{"formula": "amorphous LaAlO3", "case": "reaction Al-O + H2 → Al-H + H-O of one molecule with one Al-O bond, mean over 3 typical bonds", "xc": "r2SCAN+rVV10", "remark": "barely checked against measurements; a learned potential made the glass; probably about 0.2 eV too low, to judge by coupled cluster on molecules; the search is unsure in glasses with a metal; many such bonds gave no path; at some sites the attacked bond doesn't fully break", "transition-state energy relative to the gas-phase molecule and pristine glass [eV]": 2.26}
{"formula": "H3O⁺-promoted hydrolysis of the Si–O bond in the Sn silicate model cluster Si(OH)3-OSn(OH)3 in water", "case": "with 3 extra explicit water molecules and 1 M etchant, via an associative route other than the lowest route identified", "xc": "r2SCAN-D4/SMD//B3LYP-D4", "remark": "this method missed its lab check; the metal has fewer neighbors than in many solids, so may react far more easily than its film; the metal may hold too few waters; forms with a further bridge, which can be much lower, were left out", "Δ‡G at 25 °C (greatest increase from the reactants or any preceding local minimum) [kJ mol⁻¹]": 59.7}
{"formula": "AlH(CH3)2Cl* + Cu* → AlH(CH3)Cl* + Cu(CH3)* step on Al/Cu-terminated θ-phase CuAl2(101)", "xc": "harmonic transition-state theory on RPBE//rev-vdW-DF2", "remark": "a bond is so stretched that an adsorbate may be little more than its pieces; the saddle is only one stage's, and another may be higher; the barrier may be far too high, as the path may not begin at the reactant's lowest pose; DFT didn't follow the whole path", "common logarithm of the rate constant of the forward reaction in s⁻¹ per site, at 200 °C and unit coverages": 2.5, "common logarithm of the rate constant of the forward reaction in s⁻¹ per site, at 300 °C and unit coverages": 4.2, "common logarithm of the rate constant of the forward reaction in s⁻¹ per site, at 400 °C and unit coverages": 5.4}
{"formula": "H3PO4 attack on a Si(OH)2F-OSiH3 cluster representing SiO2 with Si–O bond rupture in aqueous medium", "case": "6 added explicit waters, c(etchant) = 1 mol/L, along the associative path", "xc": "PBE0-D3(BJ)/SMD//B3LYP-D4", "remark": "this method missed its lab check", "Gibbs free energy of the product complex relative to the separated reactants at 25 °C [kJ mol⁻¹]": 22.2}
{"formula": "interstitial C near the a-Al2O3/a-InGaZn4O7 interface", "case": "d = 1.8 Å into a-InGaZn4O7 (interface 1), coordination 3 O for charge +4 and 1 O + 2 Zn for charge 0", "xc": "HSE06", "remark": "one site in one model; one charge is only metastable; not converged with the cell's size; its depth differs with its charge; this method missed its lab check; includes rebonding", "vertical CTL (+1 → +2) referenced to the VBM of a-InGaZn4O7 [eV]": 0.34, "lattice relaxation energy following the vertical +1 → +2 transition [eV]": 3.69, "ΔQ between the relaxed geometries of charge states +2 and +1 [amu^½ Å]": 21.8}
{"formula": "a-InGaZnO (In:Ga:Zn = 1:3:6)", "case": "Ga atom (bonded to 5 O; 2.38 Å from the defect) at interstitial H (charge +1; as a hydroxyl; nearest metals Ga at 2.4 Å, Zn at 2.6 Å, Zn at 2.6 Å, Ga at 2.8 Å and Zn at 3.1 Å)", "xc": "r²SCAN", "remark": "not checked against measurements; a learned potential made the glass; without the cell's charged background, about 0.2 eV higher per unit of positive charge; with the core hole its sign may differ", "initial-state chemical shift of the Ga 1s binding energy from its mean in the defect-free film [eV]": 0.30, "Ga 1s BE shift (initial state only, same atom, defective minus pristine) [eV]": 0.16}
{"formula": "amorphous indium zinc oxide with an atomic In:Zn ratio of 2:1", "case": "Zn atom (bonded to 4 O; 3.84 Å from the defect) at an O vacancy with one H 2.8 Å away (charge -1; as H on metal; the missing O was bonded to 3 In; the metals nearest to the vacant site are In at 1.4 Å, Zn at 2.0 Å, Zn at 2.4 Å, In at 2.5 Å and Zn at 3.2 Å)", "xc": "r²SCAN", "remark": "such values missed their lab check; a learned potential made the glass; the structure isn't a minimum in HSE06; it may ionize in a larger cell; metals trap two of the electrons, and in HSE06 such forms are almost never as stable as charge +1", "electric quadrupole interaction constant C_Q(⁶⁷Zn) [MHz]": 17.8, "quadrupole asymmetry parameter η": 0.62}
{"formula": "SiMe3(NHSiMe3) adsorbed on θ-TaN(0001), with a full layer of NH in the places of the next N", "case": "1.12 intact molecules per nm²", "xc": "r2SCAN+rVV10", "remark": "an idealized termination", "total Bader charge summed over the adsorbate atoms, net of nuclear charge [e]": -0.01, "Δφ upon adsorption [eV]": 0.21}